Simulation summary

Ni2AgAl3 [P4/mmm] / DFT (LDA) / average DOS within approximately ±0.4 eV of the Fermi level: 0.328 states/eV per atom
Y2PtNi3Si4 [P-4m2], Bi substituting for Si (site 1 of 3), 1 in 16 / DFT-HSE06 / average DOS within approximately ±0.4 eV of the Fermi level: 0.352 states/eV per atom